Computed values

- Si(110):H (1 H per top Si) + 1.6 HF/nm², recoil ejection of F from the surface, kick along the outward normal to the F atom, which has 1 F-Si bond to the surface and is outermost, 1.25 nm² cell at 0 K: r2SCAN+rVV10 on r2SCAN geometries (remark: the same calculation in r2SCAN missed its lab check on differences between elements' cohesive energies) frozen-atom removal energy (to take neutral F far away with every atom frozen) 6.60 eV